DFT results

Calculations on the (111) surface of NiAl [Pm-3m] (16.5 Å slab, with a stepped cut in a cell of 4.05 × 7.01 Å, for the Al atom 0.50 Å below the outermost atom) with r2SCAN yield a Bader charge of 1.39 e and a shortest Al-Ni distance of 2.394 Å.
Calculations on the (1 1 0) NbC surface [Fm-3m] (15.8 Å slab, with a stepped cut in a cell of 4.48 × 6.34 Å, for the Nb atom 1.60 Å below the outermost atom) with r2SCAN (remark: may depend on the slab's thickness; r2SCAN probably overstates the clean faces' magnetism) yield a Bader charge of 1.69 e and a shortest Nb-C distance of 2.106 Å.